Calculated properties

formula  symmetry  functional  result
AsIn2Se  P4/mmm  r²SCAN  intrinsic London penetration depth from r²SCAN, with any correction for spin-orbit coupling 38 nm; ξ0 (clean limit, r2SCAN + any SOC correction) 6922 nm; electron–phonon coupling constant times mean square phonon energy (r2SCAN, including any spin–orbit correction) 79 meV²; Allen-Dynes logarithmic average frequency ωln (r2SCAN, any SOC correction included) 13.3 meV
Tc2TiV  P4/mmm  r²SCAN  intrinsic London penetration depth from r²SCAN, with any correction for spin-orbit coupling 34 nm; ξ0 (clean limit, r2SCAN + any SOC correction) 3575 nm; electron–phonon coupling constant times mean square phonon energy (r2SCAN, including any spin–orbit correction) 263 meV²; logarithmic average phonon frequency ω_log 25.1 meV